Computed values

We ran r2SCAN meta-GGA on Zn3InAlS6 (R3) (on the lattice of Zn3InAlSe6) and found that its electron effective mass is 0.23 electron masses.

When ordered Mg₀.₂₅Hg₀.₅Zn₀.₂₅Te (P4̄m2) (+1% uniaxial deformation along [001], cell otherwise fixed) is calculated with r²SCAN+rVV10+SOC, the electron effective mass is 0.05 electron masses.

When Y₄SiO₈ (C2/m) is calculated with mBJ, the electron effective mass is 1.51 electron masses.

We ran rVV10 on 1T-PtS₂ (P3̄m1) (remark: doubtful: the gap is so narrow that the bands may be inverted) and found that its electron effective mass is 0.26 electron masses.

When Fr₂NiF₆ (Fm3̄m) (+0.75% (001) biaxial strain) is calculated with DFT (PBEsol) (remark: doubtful), the electron effective mass is 5.21 electron masses.

When Sr₂In₂S₅ (Ima2) is calculated with r2SCAN meta-GGA, the electron effective mass is 0.32 electron masses.

When Na2TlInBr4 (Imma) is calculated with r2SCAN meta-GGA, the electron effective mass is 0.51 electron masses.

When AcLaTl₂Te₃Se (C2/m) (+1% biaxial strain in (001), no Poisson relaxation) is calculated with r2SCAN meta-GGA, the electron effective mass is 0.82 electron masses.

We ran LDA (VWN) on YBiO₂Te (P2₁/m) and found that its electron effective mass is 0.82 electron masses.

We ran DFT (PBEsol) on ordered Mg₀.₅Zn₀.₅SnP₂O₈ (C2/m) (+3% biaxial strain in (001), no Poisson relaxation) and found that its electron effective mass is 0.47 electron masses.

We ran DFT (PBEsol) on Cs₂SiF₆ (Fm3̄m) and found that its electron effective mass is 0.50 electron masses.

When TeAsCl (C2/m) is calculated with r²SCAN+D3(BJ) (remark: doubtful: the gap is so narrow that the bands may be inverted), the electron effective mass is 0.27 electron masses.

We ran DFT-LDA on HHgOF (Pmn2₁) and found that its electron effective mass is 0.35 electron masses.

When defect chalcopyrite HgGa₂Se₄ (under uniaxial strain of +1% in the [001] direction) is calculated with GLLB-SC, the electron effective mass is 0.14 electron masses.

We ran HSE06 hybrid DFT on Pb5HgS6 (C2/m) (+1.6% biaxial strain in the (001) plane) and found that its electron effective mass is 0.22 electron masses.

We ran DFT-LDA on MgIn₂Se₄ (P4̄2m) and found that its electron effective mass is 0.12 electron masses.